{"compound": "substitutional tin (Sn_In) with additional hydrogen near the a-HfO2/a-In3GaZn2O8 heterointerface", "system": "d_int = 1.5 Å (in a-In3GaZn2O8, from interface #1)", "method": "HSE06", "remark": "one site in one model; shallow levels aren't counted", "Fermi-level-independent charge state in the band gap of amorphous In3GaZn2O8 [e]": 2}
{"compound": "an O vacancy near the interface of amorphous Al2O3 on amorphous In3GaZn2O8", "system": "1.3 Å into the amorphous In3GaZn2O8 from interface 1", "method": "HSE06", "remark": "one site in one model; shallow levels aren't counted; a nearby site is lower; a lower state of another sort isn't counted; a lower structure may be missing", "Fermi-level-independent charge state in the band gap of amorphous In3GaZn2O8 [e]": 2}